First-principles data

Al3Pd2IrHf3 (P-62m, No. 189) by r²SCAN → abs(C_Q) for Al 0.276 MHz, highest Al NQR frequency 0.076 MHz
GaIrBa (P63/mmc, No. 194) by r²SCAN → abs(C_Q) for Ir 275 MHz, highest Ir NQR frequency 138 MHz
ZnIr2Sc2 (Immm, No. 71) by r²SCAN → abs(C_Q) for Ir 810 MHz, highest Ir NQR frequency 437 MHz
Ta4AuCo2Se12 (C2/m, No. 12) by r²SCAN+rVV10 → abs(C_Q) for Au 199 MHz, highest Au NQR frequency 99.5 MHz
KAuBr2 (R-3m) by r²SCAN+rVV10 → abs(C_Q) for Au 477 MHz, highest Au NQR frequency 239 MHz
AuScAs2 (P4/nmm, No. 129) by r²SCAN → abs(C_Q) for Au 136 MHz, highest Au NQR frequency 68.2 MHz
Rh3Mg2La3 (P63/mcm, No. 193) by r²SCAN → abs(C_Q) for Mg 0.705 MHz, highest Mg NQR frequency 0.212 MHz, EFG tensor eigenvalue V_zz for Rh 11.2 ×10²¹ V/m², Rh quadrupolar asymmetry parameter η_Q 0.24
IrFe3Sr4O12 (P4/m, No. 83) by r²SCAN+U → abs(C_Q) for Ir 60.8 MHz, highest Ir NQR frequency 30.4 MHz